With r2SCAN, we obtain for Hf5Mn4Cu (P4/mmm) (+2.4% uniaxial strain along [110], other dimensions held) a magnetization M of 0.24 μ_B/atom. With r2SCAN+rVV10, we obtain for Ti₂CrPt (Ama2) (remark: not the ground state; doubtful) a magnetization M of 0.31 μ_B/atom. Calculations on CoNiInSb (Pmma) (ε_biax = +3% in the (100) plane) with HSE06 (remark: doubtful: the cells may be in different spin or electronic states, so their differences needn't come from the stated change) yield a magnetization M of 0.35 μ_B/atom. With LDA+U, we obtain for FeNiMn₂O₆ (R3) (remark: not the ground state) a magnetization M of 1.20 μ_B/atom. With LDA, we obtain for La₂CrIr₃P₄ (P4̄m2) a magnetization M of 0.24 μ_B/atom. Calculations on MnFePtNi₅ (Amm2) (+3% axial strain in the [100] direction) with r2SCAN yield a magnetization M of 1.35 μ_B/atom. Calculations on FeCoPd6 (P4/mmm) with HSE06 yield a magnetization M of 0.98 μ_B/atom. Calculations on MnPtS₂ (R3̄m) (ferromagnetic order) with r2SCAN yield a magnetization M of 0.50 μ_B/atom. Calculations on CrTiBr₅ (Immm) with r2SCAN+rVV10 yield a magnetization M of 0.71 μ_B/atom. Calculations on antiperovskite FeCo₃N (-1.2% axial strain in the [110] direction) with SCAN yield a magnetization M of 1.58 μ_B/atom. With PBEsol+SOC, we obtain for TiNi₇ (P6̄m2) (cell parameters taken from VNi₇) a magnetization M of 0.13 μ_B/atom. Calculations on CeAu2Si2 (I4/mmm) with OFR2 yield a magnetization M of 0.18 μ_B/atom.